[mBEEF] ordered In₀.₇₅Ga₀.₂₅Se₀.₈₇₅S₀.₁₂₅ in P3m1, No. 156, neutral In interstitial (Inᵢ), 48 atoms per supercell, pure elements as reference (remark: doubtful: it includes the strain energy of another functional's geometry): formation energy = 2.02 eV
[r2SCAN] Ti₁₀FeSb₅ in C2, No. 5, neutral vacant Sb site (Vac_Sb) (next to 2 Fe and 8 Ti), 32 atoms per supercell, pure elements as reference (remark: doubtful): formation energy = 3.74 eV
[rVV10] Ge₄Bi₃InTe₁₀ in Pm, No. 6, neutral vacant Ge site (Vac_Ge) (site 2 of 4), 36 atoms per supercell, pure elements as reference: formation energy = 1.14 eV
[r2SCAN] MgFeAlO4 in Imma, neutral Al-on-Mg antisite, 28-atom cell, from the pure elements: formation energy = -0.96 eV